Simulation summary

Crystal; Space group; Functional; Remark; Mixing energy relative to Ni3Co and Pt3Co in the Pm-3m structure [meV per atom]
CoPt2Ni; P4/mmm; RPA@PBEsol; doubtful: it includes the strain energy of another functional's geometry; -72.69